Task: estimate the r2SCAN+rVV10 result for monoclinic IrRhSb$_6$ (No. 12).
Answer: Rh-4d N(E$_F$) per eV per Rh atom 0.002, Ir-5d N(E$_F$) per eV per Ir atom 0.00, Sb-5s N(E$_F$) per eV per Sb atom 0.00 and Sb-5p N(E$_F$) per eV per Sb atom 0.001

Q: What does DFT (r2SCAN) give for trigonal ordered Zr$_{0.5}$Ti$_{1.5}$C (No. 164)?
A: The bulk modulus is 129 GPa.

Q: What does DFT (r2SCAN) give for orthorhombic AgBa$_4$Ge$_3$ (No. 25)?
A: The ħω_p is 1.84 eV, the root mean square (RMS) electron velocity on the Fermi surface is 3.61 ×10⁵ m/s, the bulk resistivity × electron mean free path is 59.8 ×10⁻¹⁶ Ω m², the minimum plasma energy ħω_p is 0.64 eV, the maximum Drude plasma frequency is 2.69 eV and the ρλ along the most favorable axis is 31.4 ×10⁻¹⁶ Ω m².

Q: What does DFT (r2SCAN) give for hexagonal InHf$_6$Sb$_2$ (No. 189)?
A: The formation energy from the elements is -0.39 eV atom⁻¹.

Q: What does r2SCAN+rVV10 give for monoclinic ordered Ba$_{1.5}$Sr$_{0.5}$Ni (No. 12)?
A: The per-atom electron population of the occupied Ba(5p) states is 6.0, the occupied Ba 5p band center relative to the Fermi level is -14.29 eV, the per-atom electron population of the occupied Ni(3d) states is 9.1 and the occupied Ni 3d band center relative to the Fermi level is -1.72 eV.

Q: What does r2SCAN + SOC give for TiSnF6 (C2/c)?
A: The valence-band spin-splitting energy is 0.00 meV, the linear spin-splitting coefficient for holes is 0.00 eV Å, the magnitude of the conduction-band spin splitting is 0.00 meV and the CB spin-splitting coefficient α is 0.00 eV Å.

Q: What does DFT (r2SCAN) give for tetragonal Sn$_2$Co$_4$ScGe$_4$ (No. 121)?
A: The per-atom electron population of the occupied Sn(5p) states is 2.6, the occupied Sn 5p band center relative to the Fermi level is -4.32 eV, the per-atom electron population of the occupied Ge(4s) states is 1.5, the occupied Ge 4s band center relative to the Fermi level is -9.22 eV, the per-atom electron population of the occupied Ge(4p) states is 2.8 and the occupied Ge 4p band center relative to the Fermi level is -3.98 eV.

Q: What does r2SCAN+U+rVV10 give for MoN2F5 (Immm)?
A: The formation energy from the elements is -1.91 eV atom⁻¹.